Calculated properties

r2SCAN predicts that In2AlP3 (space group P-3m1) (-3% biaxial strain in the (0001) plane) has a mean atomic volume of 18.5 Å^3/atom.